Relaxed structures from a DFT study of a neutral In atom on Si's site in clean Si(001)-2×1, strained by −3.0% in its plane

They can include metastable forms and reference structures, such as a clean host or a free molecule. Learned potentials proposed many of the starting structures, and made any amorphous part.

A slab (H32InSi223, net moment 1 μB), relaxed in r2SCAN+rVV10 with the first 64 atoms held:
256
Lattice="14.9135 0 0 0 14.9135 0 0 0 32.5" pbc="T T F"
H 1.111 1.864 6
H 2.618 1.864 6
H 4.839 1.864 6
H 6.346 1.864 6
H 8.568 1.864 6
H 10.074 1.864 6
H 12.296 1.864 6
H 13.803 1.864 6
H 1.111 5.593 6
H 2.618 5.593 6
H 4.839 5.593 6
H 6.346 5.593 6
H 8.568 5.593 6
H 10.074 5.593 6
H 12.296 5.593 6
H 13.803 5.593 6
H 1.111 9.321 6
H 2.618 9.321 6
H 4.839 9.321 6
H 6.346 9.321 6
H 8.568 9.321 6
H 10.074 9.321 6
H 12.296 9.321 6
H 13.803 9.321 6
H 1.111 13.049 6
H 2.618 13.049 6
H 4.839 13.049 6
H 6.346 13.049 6
H 8.568 13.049 6
H 10.074 13.049 6
H 12.296 13.049 6
H 13.803 13.049 6
Si 0 1.864 6.993
Si 3.728 1.864 6.993
Si 7.457 1.864 6.993
Si 11.185 1.864 6.993
Si 0 5.593 6.993
Si 3.728 5.593 6.993
Si 7.457 5.593 6.993
Si 11.185 5.593 6.993
Si 0 9.321 6.993
Si 3.728 9.321 6.993
Si 7.457 9.321 6.993
Si 11.185 9.321 6.993
Si 0 13.049 6.993
Si 3.728 13.049 6.993
Si 7.457 13.049 6.993
Si 11.185 13.049 6.993
Si 0 0 8.38
Si 3.728 0 8.38
Si 7.457 0 8.38
Si 11.185 0 8.38
Si 0 3.728 8.38
Si 3.728 3.728 8.38
Si 7.457 3.728 8.38
Si 11.185 3.728 8.38
Si 0 7.457 8.38
Si 3.728 7.457 8.38
Si 7.457 7.457 8.38
Si 11.185 7.457 8.38
Si 0 11.185 8.38
Si 3.728 11.185 8.38
Si 7.457 11.185 8.38
Si 11.185 11.185 8.38
Si 1.865 0 9.765
Si 5.592 0 9.77
Si 9.32 0 9.765
Si 13.049 0 9.765
Si 1.864 3.728 9.765
Si 5.593 3.728 9.772
Si 9.321 3.727 9.765
Si 13.05 3.727 9.772
Si 1.864 7.457 9.765
Si 5.592 7.457 9.771
Si 9.321 7.457 9.765
Si 13.049 7.457 9.771
Si 1.864 11.187 9.765
Si 5.593 11.186 9.772
Si 9.321 11.186 9.765
Si 13.049 11.186 9.772
Si 9.322 5.592 11.15
Si 1.864 9.322 11.15
Si 1.865 1.863 11.152
Si 5.593 1.862 11.164
Si 9.321 1.862 11.152
Si 13.05 1.858 11.158
Si 1.864 5.592 11.15
Si 5.593 5.592 11.163
Si 13.049 5.592 11.161
Si 5.592 9.321 11.163
Si 9.321 9.321 11.151
Si 13.049 9.321 11.162
Si 1.864 13.051 11.152
Si 5.592 13.051 11.163
Si 9.32 13.05 11.152
Si 13.048 13.056 11.158
Si 0.005 1.857 12.543
Si 3.723 1.863 12.548
Si 7.463 1.86 12.548
Si 11.182 1.855 12.542
Si 0.007 5.593 12.545
Si 3.721 5.593 12.545
Si 7.465 5.592 12.545
Si 11.179 5.591 12.545
Si 0.006 9.322 12.545
Si 3.72 9.323 12.545
Si 7.464 9.32 12.546
Si 11.178 9.321 12.546
Si 0.003 13.059 12.541
Si 3.722 13.052 12.548
Si 7.463 13.051 12.547
Si 11.18 13.055 12.544
Si 0.021 0.001 13.945
Si 3.722 0.001 13.943
Si 11.174 -0.001 13.944
Si 0.003 3.722 13.926
Si 3.714 3.728 13.936
Si 7.466 3.726 13.934
Si 11.179 3.719 13.925
Si 0.015 7.457 13.934
Si 3.718 7.458 13.934
Si 7.474 7.455 13.936
Si 11.177 7.456 13.934
Si 3.712 11.188 13.936
Si 7.464 11.186 13.934
Si 11.174 11.192 13.929
Si 14.911 11.195 13.923
Si 7.472 14.912 13.945
Si 5.597 0 15.314
Si 13.054 -0.001 15.307
Si 1.851 3.72 15.335
Si 5.59 3.731 15.302
Si 9.328 3.711 15.331
Si 13.047 3.73 15.302
Si 1.867 7.46 15.347
Si 5.596 7.456 15.298
Si 9.328 7.454 15.348
Si 13.053 7.456 15.302
Si 1.845 11.205 15.33
Si 5.588 11.184 15.303
Si 9.322 11.193 15.336
Si 13.044 11.184 15.302
Si 1.875 0.003 15.364
Si 9.321 14.91 15.364
Si 5.595 1.87 16.691
Si 13.052 1.867 16.684
Si 1.853 5.58 16.728
Si 5.595 5.595 16.685
Si 9.341 5.569 16.722
Si 13.054 5.594 16.687
Si 1.841 9.346 16.72
Si 5.59 9.318 16.683
Si 9.329 9.334 16.729
Si 13.045 9.319 16.685
Si 5.592 13.043 16.694
Si 13.05 13.046 16.686
Si 1.874 1.873 16.76
Si 9.315 1.866 16.759
Si 1.872 13.048 16.76
Si 9.313 13.04 16.761
Si 3.775 1.884 18.126
Si 7.417 1.867 18.126
Si 11.22 1.868 18.106
Si 14.884 1.87 18.107
Si 3.742 5.587 18.079
Si 7.454 5.575 18.071
Si 11.221 5.59 18.107
Si 14.884 5.604 18.111
Si 3.729 9.348 18.065
Si 7.44 9.32 18.082
Si 11.213 9.314 18.108
Si 14.876 9.317 18.107
Si 3.77 13.042 18.128
Si 7.414 13.037 18.128
Si 11.218 13.036 18.107
Si 14.882 13.05 18.109
Si 7.471 7.44 19.422
Si 3.65 7.477 19.399
Si 3.775 0.007 19.505
Si 14.847 0.004 19.495
Si 7.423 3.744 19.512
Si 11.264 3.729 19.503
Si 14.887 3.736 19.494
Si 3.814 3.756 19.522
Si 11.224 7.451 19.503
Si 14.821 7.462 19.517
Si 3.805 11.168 19.522
Si 7.413 11.158 19.513
Si 11.257 11.174 19.503
Si 14.881 11.181 19.494
Si 7.377 14.91 19.518
Si 11.216 14.91 19.48
Si 1.852 0.009 20.782
Si 1.889 3.743 20.789
Si 9.347 3.731 20.789
Si 9.312 7.446 20.783
Si 1.824 7.471 20.784
Si 1.881 11.178 20.791
Si 9.337 11.169 20.787
Si 9.307 14.907 20.779
Si 5.565 0.003 21.018
Si 13.019 -0.001 20.965
Si 13.085 3.73 20.987
Si 5.629 3.76 21.026
In 5.541 7.462 21.044
Si 13.011 7.456 20.991
Si 5.619 11.158 21.027
Si 13.079 11.18 20.986
Si 9.329 1.859 22.146
Si 9.323 13.04 22.143
Si 1.864 13.053 22.141
Si 1.871 1.874 22.153
Si 1.883 5.605 22.161
Si 9.31 5.588 22.171
Si 1.874 9.326 22.183
Si 9.295 9.309 22.165
Si 13.054 1.853 22.394
Si 13.049 5.593 22.412
Si 13.043 9.318 22.414
Si 13.047 13.056 22.391
Si 5.598 1.878 22.456
Si 5.59 13.042 22.454
Si 5.608 5.47 22.658
Si 5.573 9.448 22.663
Si 0.084 1.732 23.693
Si 7.577 1.758 23.724
Si 3.628 2.014 23.737
Si 11.113 1.97 23.696
Si 11.104 5.468 23.715
Si 0.091 5.707 23.701
Si 0.075 9.195 23.719
Si 11.09 9.439 23.707
Si 3.613 12.937 23.726
Si 11.105 12.934 23.693
Si 7.57 13.146 23.722
Si 0.081 13.171 23.68
Si 3.592 5.467 23.803
Si 7.6 5.668 23.818
Si 7.58 9.224 23.805
Si 3.578 9.506 23.835
Si 2.71 0.021 24.44
Si 0.947 3.714 24.476
Si 8.554 3.697 24.529
Si 2.701 7.479 24.523
Si 10.22 7.453 24.49
Si 0.935 11.193 24.481
Si 8.535 11.199 24.519
Si 10.198 14.91 24.453
Si 0.516 14.906 25.235
Si 3.117 3.711 25.32
Si 10.761 3.704 25.263
Si 0.489 7.447 25.255
Si 8.038 7.454 25.317
Si 10.741 11.199 25.257
Si 3.098 11.26 25.338
Si 8.003 14.907 25.25

A slab (H32InSi223, net moment 1 μB), relaxed in r2SCAN+rVV10 with the first 64 atoms held:
256
Lattice="14.9135 0 0 0 14.9135 0 0 0 32.5" pbc="T T F"
H 1.111 1.864 6
H 2.618 1.864 6
H 4.839 1.864 6
H 6.346 1.864 6
H 8.568 1.864 6
H 10.074 1.864 6
H 12.296 1.864 6
H 13.803 1.864 6
H 1.111 5.593 6
H 2.618 5.593 6
H 4.839 5.593 6
H 6.346 5.593 6
H 8.568 5.593 6
H 10.074 5.593 6
H 12.296 5.593 6
H 13.803 5.593 6
H 1.111 9.321 6
H 2.618 9.321 6
H 4.839 9.321 6
H 6.346 9.321 6
H 8.568 9.321 6
H 10.074 9.321 6
H 12.296 9.321 6
H 13.803 9.321 6
H 1.111 13.049 6
H 2.618 13.049 6
H 4.839 13.049 6
H 6.346 13.049 6
H 8.568 13.049 6
H 10.074 13.049 6
H 12.296 13.049 6
H 13.803 13.049 6
Si 0 1.864 6.993
Si 3.728 1.864 6.993
Si 7.457 1.864 6.993
Si 11.185 1.864 6.993
Si 0 5.593 6.993
Si 3.728 5.593 6.993
Si 7.457 5.593 6.993
Si 11.185 5.593 6.993
Si 0 9.321 6.993
Si 3.728 9.321 6.993
Si 7.457 9.321 6.993
Si 11.185 9.321 6.993
Si 0 13.049 6.993
Si 3.728 13.049 6.993
Si 7.457 13.049 6.993
Si 11.185 13.049 6.993
Si 0 0 8.38
Si 3.728 0 8.38
Si 7.457 0 8.38
Si 11.185 0 8.38
Si 0 3.728 8.38
Si 3.728 3.728 8.38
Si 7.457 3.728 8.38
Si 11.185 3.728 8.38
Si 0 7.457 8.38
Si 3.728 7.457 8.38
Si 7.457 7.457 8.38
Si 11.185 7.457 8.38
Si 0 11.185 8.38
Si 3.728 11.185 8.38
Si 7.457 11.185 8.38
Si 11.185 11.185 8.38
Si 1.865 0.004 9.762
Si 5.594 -0.001 9.773
Si 9.321 0.001 9.765
Si 13.048 -0.001 9.773
Si 1.864 3.727 9.764
Si 5.593 3.727 9.772
Si 9.321 3.728 9.765
Si 13.049 3.727 9.772
Si 1.864 7.458 9.761
Si 5.593 7.456 9.771
Si 9.321 7.457 9.764
Si 13.049 7.456 9.771
Si 1.864 11.186 9.765
Si 5.593 11.185 9.772
Si 9.321 11.185 9.765
Si 13.049 11.185 9.773
Si 1.864 5.593 11.144
Si 9.321 5.593 11.148
Si 1.864 9.319 11.148
Si 1.865 13.055 11.144
Si 9.321 13.051 11.15
Si 1.865 1.864 11.152
Si 5.595 1.863 11.165
Si 9.321 1.865 11.152
Si 13.047 1.863 11.165
Si 5.594 5.592 11.162
Si 13.047 5.592 11.162
Si 5.593 9.319 11.163
Si 9.321 9.32 11.15
Si 13.048 9.319 11.163
Si 5.594 13.049 11.165
Si 13.048 13.049 11.165
Si 0.006 1.862 12.545
Si 3.723 1.862 12.547
Si 0.009 5.592 12.538
Si 3.719 5.594 12.539
Si 7.466 5.593 12.545
Si 11.175 5.594 12.545
Si 0.008 9.317 12.544
Si 3.72 9.316 12.543
Si 7.465 9.318 12.547
Si 11.177 9.319 12.547
Si 7.467 13.049 12.549
Si 0.012 13.054 12.541
Si 3.719 13.054 12.543
Si 11.175 13.05 12.549
Si 7.467 1.866 12.551
Si 11.175 1.867 12.551
Si 0.008 -0.001 13.939
Si 3.714 0 13.942
Si 7.467 0 13.939
Si 11.166 0.001 13.94
Si 0.014 3.73 13.927
Si 3.72 3.732 13.928
Si 7.478 3.733 13.94
Si 11.171 3.735 13.939
Si 0.01 7.45 13.932
Si 3.713 7.452 13.935
Si 7.468 7.454 13.938
Si 11.167 7.455 13.938
Si 0.025 11.187 13.923
Si 3.711 11.185 13.922
Si 7.477 11.182 13.936
Si 11.173 11.183 13.935
Si 5.592 0.006 15.308
Si 13.042 0.006 15.305
Si 1.868 3.72 15.336
Si 5.596 3.742 15.294
Si 13.054 3.741 15.294
Si 1.86 7.443 15.349
Si 5.589 7.449 15.301
Si 13.048 7.453 15.297
Si 1.869 11.171 15.347
Si 5.587 11.187 15.279
Si 13.064 11.196 15.28
Si 9.315 0.004 15.358
Si 9.326 3.745 15.364
Si 9.316 7.454 15.357
Si 9.326 11.174 15.358
Si 1.859 14.905 15.355
Si 1.861 1.863 16.743
Si 5.591 1.884 16.675
Si 13.046 1.881 16.673
Si 1.864 5.573 16.742
Si 5.606 5.593 16.696
Si 13.041 5.596 16.689
Si 1.866 9.304 16.75
Si 5.583 9.328 16.657
Si 13.069 9.333 16.65
Si 1.859 13.031 16.748
Si 5.587 13.04 16.67
Si 9.32 13.044 16.75
Si 13.047 13.048 16.676
Si 9.318 1.875 16.753
Si 9.321 5.606 16.78
Si 9.323 9.311 16.765
Si 3.76 1.861 18.097
Si 7.414 1.909 18.103
Si 11.221 1.898 18.102
Si 14.875 1.867 18.095
Si 3.761 5.564 18.099
Si 7.425 5.617 18.145
Si 11.223 5.624 18.136
Si 14.881 5.571 18.099
Si 3.769 9.287 18.1
Si 7.397 9.315 18.089
Si 11.257 9.326 18.078
Si 14.878 9.299 18.101
Si 3.761 13.028 18.098
Si 7.414 13.037 18.095
Si 14.872 13.028 18.103
Si 11.219 13.054 18.105
Si 7.381 0.014 19.437
Si 11.262 0.023 19.47
Si 3.771 3.712 19.506
Si 14.831 3.718 19.504
Si 7.397 3.754 19.541
Si 11.211 3.754 19.517
Si -0.001 7.428 19.489
Si 3.791 7.417 19.494
Si 7.35 7.499 19.515
Si 11.376 7.51 19.494
Si 3.76 11.152 19.48
Si 7.365 11.165 19.49
Si 11.239 11.173 19.482
Si 14.831 11.157 19.494
Si 3.783 14.903 19.471
Si 14.871 14.908 19.467
Si 9.305 0.084 20.682
Si 9.302 11.229 20.738
Si 1.841 3.716 20.777
Si 9.313 3.797 20.839
Si 1.896 7.44 20.775
Si 1.843 11.167 20.767
Si 1.87 14.909 20.759
Si 5.597 14.908 20.948
Si 13.078 0.001 20.962
Si 5.567 3.707 21.017
Si 13.016 3.713 21.001
Si 5.573 7.383 20.994
Si 13.147 7.409 20.993
In 9.381 7.556 21.016
Si 5.557 11.139 20.982
Si 13.021 11.15 20.996
Si 9.335 13.148 22.012
Si 1.852 1.849 22.144
Si 9.301 1.873 22.112
Si 1.871 5.579 22.146
Si 1.867 9.306 22.14
Si 1.852 13.04 22.12
Si 5.528 13.033 22.347
Si 5.589 1.82 22.415
Si 13.033 1.843 22.415
Si 5.539 9.253 22.39
Si 13.083 9.264 22.41
Si 13.067 13.045 22.369
Si 5.629 5.543 22.481
Si 9.322 5.478 22.452
Si 13.037 5.557 22.453
Si 9.351 9.837 22.596
Si 7.528 12.967 23.523
Si 11.071 13.159 23.563
Si 3.628 1.714 23.701
Si 11.05 1.72 23.657
Si 7.55 1.908 23.7
Si 0.076 1.967 23.706
Si 0.1 5.451 23.708
Si 3.638 5.677 23.71
Si 7.435 9.019 23.749
Si 3.62 9.161 23.726
Si 0.109 9.417 23.709
Si 0.088 12.92 23.686
Si 3.613 13.149 23.688
Si 11.219 8.975 23.817
Si 7.512 5.307 23.9
Si 11.178 5.616 23.916
Si 10.533 11.069 24.443
Si 2.732 11.158 24.44
Si 0.986 14.9 24.441
Si 8.506 14.851 24.406
Si 2.731 3.696 24.455
Si 10.168 3.674 24.543
Si 1 7.43 24.462
Si 8.232 11.015 24.559
Si 8.299 7.24 24.911
Si 0.533 3.705 25.243
Si 0.533 11.178 25.23
Si 10.693 14.841 25.2
Si 3.185 14.885 25.241
Si 3.196 7.414 25.258
Si 7.941 3.52 25.394
Si 10.647 7.358 25.393

A slab (H32InSi223, net moment 1 μB), relaxed in r2SCAN+rVV10 with the first 64 atoms held:
256
Lattice="14.9135 0 0 0 14.9135 0 0 0 32.5" pbc="T T F"
H 1.111 1.864 6
H 2.618 1.864 6
H 4.839 1.864 6
H 6.346 1.864 6
H 8.568 1.864 6
H 10.074 1.864 6
H 12.296 1.864 6
H 13.803 1.864 6
H 1.111 5.593 6
H 2.618 5.593 6
H 4.839 5.593 6
H 6.346 5.593 6
H 8.568 5.593 6
H 10.074 5.593 6
H 12.296 5.593 6
H 13.803 5.593 6
H 1.111 9.321 6
H 2.618 9.321 6
H 4.839 9.321 6
H 6.346 9.321 6
H 8.568 9.321 6
H 10.074 9.321 6
H 12.296 9.321 6
H 13.803 9.321 6
H 1.111 13.049 6
H 2.618 13.049 6
H 4.839 13.049 6
H 6.346 13.049 6
H 8.568 13.049 6
H 10.074 13.049 6
H 12.296 13.049 6
H 13.803 13.049 6
Si 0 1.864 6.993
Si 3.728 1.864 6.993
Si 7.457 1.864 6.993
Si 11.185 1.864 6.993
Si 0 5.593 6.993
Si 3.728 5.593 6.993
Si 7.457 5.593 6.993
Si 11.185 5.593 6.993
Si 0 9.321 6.993
Si 3.728 9.321 6.993
Si 7.457 9.321 6.993
Si 11.185 9.321 6.993
Si 0 13.049 6.993
Si 3.728 13.049 6.993
Si 7.457 13.049 6.993
Si 11.185 13.049 6.993
Si 0 0 8.38
Si 3.728 0 8.38
Si 7.457 0 8.38
Si 11.185 0 8.38
Si 0 3.728 8.38
Si 3.728 3.728 8.38
Si 7.457 3.728 8.38
Si 11.185 3.728 8.38
Si 0 7.457 8.38
Si 3.728 7.457 8.38
Si 7.457 7.457 8.38
Si 11.185 7.457 8.38
Si 0 11.185 8.38
Si 3.728 11.185 8.38
Si 7.457 11.185 8.38
Si 11.185 11.185 8.38
Si 5.593 0.001 9.773
Si 9.321 -0.001 9.765
Si 13.048 0.001 9.773
Si 1.864 3.727 9.765
Si 5.593 3.729 9.773
Si 9.321 3.728 9.765
Si 13.049 3.729 9.772
Si 1.864 7.456 9.761
Si 5.593 7.457 9.771
Si 9.321 7.456 9.764
Si 13.049 7.457 9.771
Si 1.864 11.186 9.764
Si 5.593 11.186 9.772
Si 9.321 11.186 9.765
Si 13.049 11.186 9.772
Si 1.864 14.909 9.762
Si 1.863 1.858 11.144
Si 9.321 1.863 11.15
Si 1.865 5.594 11.148
Si 1.864 9.32 11.144
Si 9.321 9.32 11.148
Si 5.594 1.865 11.166
Si 13.048 1.865 11.165
Si 5.594 5.594 11.163
Si 9.321 5.594 11.15
Si 13.048 5.594 11.163
Si 5.595 9.321 11.162
Si 13.048 9.321 11.162
Si 1.864 13.049 11.152
Si 9.321 13.049 11.152
Si 5.595 13.05 11.165
Si 13.047 13.05 11.165
Si 0.01 1.859 12.543
Si 3.716 1.859 12.541
Si 7.467 1.863 12.549
Si 11.175 1.865 12.549
Si 0.008 5.598 12.543
Si 3.721 5.597 12.544
Si 7.465 5.595 12.547
Si 11.177 5.596 12.547
Si 0.009 9.32 12.539
Si 3.72 9.322 12.538
Si 7.466 9.319 12.545
Si 11.176 9.321 12.545
Si 0.005 13.051 12.547
Si 3.722 13.052 12.545
Si 7.467 13.047 12.551
Si 11.175 13.047 12.551
Si 0.015 0 13.942
Si 3.721 0.001 13.939
Si 7.476 -0.001 13.94
Si 11.175 0 13.939
Si 0.018 3.728 13.922
Si 3.704 3.726 13.922
Si 7.469 3.73 13.935
Si 11.165 3.732 13.936
Si 0.016 7.462 13.935
Si 3.718 7.463 13.932
Si 7.475 7.458 13.938
Si 11.174 7.46 13.938
Si 0.008 11.181 13.928
Si 3.714 11.184 13.927
Si 7.471 11.179 13.939
Si 11.164 11.18 13.94
Si 1.86 3.743 15.347
Si 5.578 3.717 15.28
Si 13.055 3.726 15.279
Si 1.868 7.471 15.349
Si 5.594 7.461 15.297
Si 13.053 7.464 15.301
Si 1.861 11.194 15.336
Si 5.588 11.172 15.294
Si 13.046 11.171 15.294
Si 5.6 14.907 15.305
Si 13.05 14.907 15.308
Si 1.87 0.009 15.355
Si 9.316 3.739 15.358
Si 9.325 7.459 15.357
Si 9.316 11.169 15.364
Si 9.327 14.91 15.358
Si 5.573 5.58 16.65
Si 1.869 1.882 16.748
Si 5.595 1.866 16.676
Si 9.322 1.87 16.75
Si 13.055 1.874 16.67
Si 1.863 5.61 16.75
Si 13.059 5.586 16.657
Si 1.864 9.341 16.742
Si 5.601 9.318 16.689
Si 13.036 9.321 16.695
Si 1.867 13.05 16.743
Si 5.597 13.032 16.673
Si 13.051 13.029 16.675
Si 9.318 5.603 16.765
Si 9.32 9.307 16.78
Si 9.324 13.038 16.753
Si 3.769 1.885 18.103
Si 7.423 1.859 18.106
Si 11.228 1.876 18.095
Si 14.88 1.886 18.098
Si 3.764 5.614 18.101
Si 7.385 5.588 18.078
Si 11.245 5.599 18.088
Si 14.873 5.627 18.1
Si 3.76 9.342 18.099
Si 7.419 9.289 18.136
Si 11.217 9.297 18.145
Si 14.881 9.349 18.1
Si 3.767 13.047 18.095
Si 7.421 13.015 18.102
Si 11.227 13.004 18.104
Si 14.882 13.052 18.096
Si 11.261 14.9 19.437
Si 3.771 0.005 19.467
Si 14.859 0.011 19.471
Si 7.402 3.741 19.481
Si 11.277 3.749 19.489
Si 3.81 3.756 19.494
Si 14.882 3.761 19.48
Si 7.265 7.403 19.494
Si 11.292 7.415 19.514
Si 3.729 7.485 19.489
Si 14.851 7.496 19.494
Si 3.811 11.195 19.504
Si 7.431 11.16 19.517
Si 11.245 11.159 19.542
Si 14.871 11.202 19.506
Si 7.38 14.891 19.471
Si 9.34 3.686 20.737
Si 9.337 14.83 20.683
Si 1.858 0.005 20.759
Si 1.886 3.746 20.767
Si 1.832 7.474 20.774
Si 9.328 11.116 20.84
Si 1.887 11.198 20.777
Si 13.045 0.006 20.948
Si 5.621 3.763 20.996
Si 13.084 3.774 20.982
In 9.261 7.358 21.013
Si 5.495 7.505 20.993
Si 13.069 7.531 20.993
Si 5.626 11.2 21.001
Si 13.075 11.206 21.017
Si 5.564 14.912 20.962
Si 9.307 1.766 22.011
Si 1.876 1.873 22.12
Si 1.861 5.607 22.14
Si 1.858 9.334 22.146
Si 9.342 13.04 22.112
Si 1.876 13.065 22.144
Si 13.114 1.881 22.346
Si 5.574 1.868 22.369
Si 5.559 5.649 22.41
Si 13.103 5.661 22.39
Si 5.609 13.071 22.415
Si 13.052 13.093 22.415
Si 5.604 9.357 22.453
Si 9.321 9.434 22.452
Si 13.013 9.37 22.481
Si 9.29 5.078 22.595
Si 11.114 1.947 23.522
Si 7.571 1.754 23.562
Si 0.116 1.765 23.687
Si 3.64 1.993 23.686
Si 3.619 5.496 23.709
Si 0.109 5.753 23.726
Si 11.207 5.893 23.749
Si 0.091 9.237 23.709
Si 3.628 9.463 23.708
Si 3.652 12.947 23.706
Si 11.091 13.006 23.701
Si 0.1 13.2 23.702
Si 7.593 13.193 23.657
Si 7.423 5.939 23.815
Si 7.463 9.297 23.916
Si 11.131 9.608 23.899
Si 2.741 0.013 24.442
Si 10.139 0.063 24.41
Si 0.997 3.755 24.44
Si 8.109 3.845 24.442
Si 2.729 7.484 24.463
Si 0.996 11.218 24.455
Si 8.473 11.239 24.544
Si 10.408 3.898 24.557
Si 10.334 7.675 24.899
Si 0.542 0.029 25.241
Si 7.95 0.072 25.2
Si 3.195 3.735 25.23
Si 3.195 11.208 25.244
Si 0.533 7.499 25.258
Si 7.991 7.556 25.396
Si 10.701 11.393 25.395
